Simulation summary

BLYP gives LiNbS3 (R3c) a harmonic mean of the directional hole effective masses of 0.832 mₑ. r2SCAN meta-GGA predicts that trigonal LiSnP (P3m1, #156) has a harmonic mean of the directional hole effective masses of 0.441 mₑ. r2SCAN meta-GGA predicts that monoclinic CaAgI₂Br (C2, #5) has a harmonic mean of the directional hole effective masses of 1.231 mₑ. r2SCAN+D3(BJ) gives triclinic Mg₂Cd₂Zn₂Se₃S₃ (P1, #1) a harmonic mean of the directional hole effective masses of 0.430 mₑ. WC gives cubic TaPtGa (F4̄3m, #216) (remark: doubtful) a harmonic mean of the directional hole effective masses of 0.249 mₑ. DFT (PBEsol) predicts that Cs2TlVSe4 (I-42m) (remark: doubtful) has a harmonic mean of the directional hole effective masses of 1.260 mₑ. r2SCAN+rVV10 gives triclinic SnPb₅O₈ (P1̄, #2) (remark: doubtful) a harmonic mean of the directional hole effective masses of 1.809 mₑ. DFT (PBEsol) gives trigonal Hf₃Si₅C₈ (P3m1, #156) a harmonic mean of the directional hole effective masses of 0.344 mₑ. DFT (PBEsol) gives orthorhombic Ga₂BP₃ (Imm2, #44) a harmonic mean of the directional hole effective masses of 0.240 mₑ, a Voigt–Reuss–Hill shear modulus of 71.42 GPa, an E_VRH of 174.4 GPa, a Poisson's ratio (Voigt–Reuss–Hill average) of 0.221 and an estimated Vickers hardness (empirical correlation) of 10.79 GPa. r2SCAN meta-GGA predicts that Fr2LuAgI3Br3 (Fmm2) has a harmonic mean of the directional hole effective masses of 0.601 mₑ and a highest zone-center phonon frequency of the computed cell of 164.1 cm⁻¹. r2SCAN+D3(BJ)-ATM predicts that trigonal RbLiZrF₆ (P312, #149) (remark: doubtful) has a harmonic mean of the directional hole effective masses of 6.787 mₑ. r2SCAN meta-GGA gives orthorhombic Sn₂PbSiO₈ (Cmm2, #35) a harmonic mean of the directional hole effective masses of 1.660 mₑ. DFT-LDA gives orthorhombic AuSbS₂ (Pnma, #62) a harmonic mean of the directional hole effective masses of 0.765 mₑ. r2SCAN meta-GGA predicts that rhombohedral Rb₄HgP₂ (R3̄m, #166) has a harmonic mean of the directional hole effective masses of 2.038 mₑ. DFT (PBEsol) predicts that monoclinic LaAuO₃ (P2₁/m, #11) has a harmonic mean of the directional hole effective masses of 1.790 mₑ, a Voigt–Reuss–Hill shear modulus of 32.58 GPa, an E_VRH of 88.69 GPa, a Poisson's ratio (Voigt–Reuss–Hill average) of 0.361, a speed of sound (longitudinal, polycrystalline) of 4.261 km/s and a transverse sound velocity vt of the polycrystalline aggregate of 1.986 km/s. HSE06+D3(BJ) gives triclinic RbTaOI₃Br (P1, #1) a harmonic mean of the directional hole effective masses of 0.784 mₑ, a Voigt–Reuss–Hill shear modulus of 14.96 GPa, an E_VRH of 36.03 GPa, a highest zone-center phonon frequency of the computed cell of 589.1 cm⁻¹, a mixing enthalpy with respect to C2 RbTaOBr₄ and C2 RbTaOI₄ of 0.536 meV atom⁻¹ and a Poisson's ratio (Voigt–Reuss–Hill average) of 0.204. MVS predicts that CaLaPTe (R3m) has a harmonic mean of the directional hole effective masses of 0.454 mₑ. SCAN predicts that hexagonal FrScTe₂ (P6₃/mmc, #194) has a harmonic mean of the directional hole effective masses of 0.381 mₑ. WC gives orthorhombic ordered Sc₀.₅In₀.₅N (Pmmn, #59) (remark: doubtful) a harmonic mean of the directional hole effective masses of 0.589 mₑ. DFT-LDA gives Na2YScSe2S2 (P2/m) a harmonic mean of the directional hole effective masses of 0.418 mₑ and a mixing enthalpy with respect to P2/m Na₂YScSe₄ and P2/m Na₂YScS₄ of 4.439 meV atom⁻¹. DFT (PBEsol) predicts that rhombohedral Ca₂ScBiO₆ (R3̄, #148) (remark: doubtful) has a harmonic mean of the directional hole effective masses of 1.404 mₑ. DFT-LDA gives rhombohedral ordered Na₀.₅Cs₀.₅BaCl₃ (R3, #146) (remark: doubtful) a harmonic mean of the directional hole effective masses of 4.587 mₑ. HLE17 predicts that tetragonal PbSn₄SeTe₄ (I4/mmm, #139) has a harmonic mean of the directional hole effective masses of 0.098 mₑ. OFR2 gives NaIn2GaCl4 (P2/m) a harmonic mean of the directional hole effective masses of 0.312 mₑ. DFT (PBEsol) gives Cs2Ca2AsP (P4mm) (remark: doubtful: two programs disagree under PBEsol) a harmonic mean of the directional hole effective masses of 0.981 mₑ. MS-PBEl gives Cu2AgAl3O6 (C2/m) (remark: doubtful) a harmonic mean of the directional hole effective masses of 3.951 mₑ. revTPSS predicts that monoclinic Ca₂PbI₆ (C2/m, #12) has a harmonic mean of the directional hole effective masses of 1.046 mₑ. HSE06 hybrid DFT predicts that KMgAuSe2 (P2/c) has a harmonic mean of the directional hole effective masses of 0.877 mₑ. r2SCAN meta-GGA gives cubic ordered MgTe₀.₂₅Se₀.₇₅ (P4̄3m, #215) a harmonic mean of the directional hole effective masses of 0.535 mₑ, a Voigt–Reuss–Hill shear modulus of 16.83 GPa, an E_VRH of 45.07 GPa, a highest zone-center phonon frequency of the computed cell of 319.1 cm⁻¹, a mixing enthalpy with respect to F4̄3m MgTe and F4̄3m MgSe of 17.70 meV atom⁻¹ and a Poisson's ratio (Voigt–Reuss–Hill average) of 0.339. r2SCAN meta-GGA gives MgCdZnTeSe2 (C2) a harmonic mean of the directional hole effective masses of 0.365 mₑ, a highest zone-center phonon frequency of the computed cell of 299.4 cm⁻¹ and a mixing enthalpy with respect to Imm2 MgCdZnSe₃ and Imm2 MgCdZnTe₃ of 8.225 meV atom⁻¹. optB88-vdW gives SnSi7C8 (P-4m2) (remark: doubtful) a harmonic mean of the directional hole effective masses of 0.866 mₑ. rVV10 predicts that K2ThI6 (P-31m) has a harmonic mean of the directional hole effective masses of 0.867 mₑ, a Voigt–Reuss–Hill shear modulus of 3.40 GPa, an E_VRH of 9.12 GPa, a stiffness matrix element C11 of 15.53 GPa, a stiffness matrix element C12 of 7.34 GPa and a stiffness matrix element C13 of 5.48 GPa.